Computed values

## Zr2TiN3 in P2/m
PET-OMat-S (machine-learned potential) results
lowest zone-center optical phonon frequency (negative if imaginary): 127.4 1/cm

## PbAs2Nb2O9 in I4/mmm
MACE-MPA-0+D3(BJ) (machine-learned potential) results
lowest zone-center optical phonon frequency (negative if imaginary): -251.9 1/cm

## monoclinic YLuSi2O7 in C2, No. 5
PBEsol results
lowest zone-center optical phonon frequency (negative if imaginary): 100.3 1/cm
mean high-frequency relative permittivity: 3.302
long-wavelength index of refraction (isotropic average): 1.817

## tetragonal GaAl2SbAs2 in I-4m2, No. 119
LDA results
lowest zone-center optical phonon frequency (negative if imaginary): 65.26 1/cm

## orthorhombic Ca2TiSnO6 in Pmm2, No. 25
rigid-ion Morse (force field) results
remark: doubtful
lowest zone-center optical phonon frequency (negative if imaginary): 72.09 1/cm

## zinc-blende GaN in F-43m, +1.6% biaxial strain in the (001) plane
PBEsol results
lowest zone-center optical phonon frequency (negative if imaginary): 516.2 1/cm
mean high-frequency relative permittivity: 6.050
observed: unstrained GaN (zinc blende, F-43m): electronic permittivity = 5.35 (single crystal, 300 K)

## tetragonal GeZrN2 in P4/mmm, No. 123
PBEsol results
lowest zone-center optical phonon frequency (negative if imaginary): -160.9 1/cm

## tetragonal W2PtAl5 in P4/mmm, No. 123
MACE-MPA-0 (machine-learned potential) results
lowest zone-center optical phonon frequency (negative if imaginary): -48.52 1/cm

## CuAlSSe in R3m
PET-MAD-S 1.6 (machine-learned potential) results
lowest zone-center optical phonon frequency (negative if imaginary): 60.92 1/cm

## monoclinic Ga3AlSb2As2 in Cm, No. 8
SevenNet-0 (machine-learned potential) results
lowest zone-center optical phonon frequency (negative if imaginary): 48.41 1/cm

## HfSTe, free-standing 2D crystal, -1% in-plane biaxial strain
PBEsol results
lowest zone-center optical phonon frequency (negative if imaginary): 90.20 1/cm

## monoclinic Sr4AlVO8 in C2/m, No. 12
PBE results
lowest zone-center optical phonon frequency (negative if imaginary): -329.9 1/cm